Formula & Space group & Functional & Remark & Formation energy referenced to the Pmn21 phases of ZnBi$_2$O$_6$ and CdBi$_2$O$_6$ [meV atom⁻¹] \\
\hline
ZnCdBi$_4$O$_{12}$ (zinc cadmium bismuth oxide) & Pm, No. 6 & BLYP & doubtful: it includes the strain energy of another functional's geometry & 6.050 \\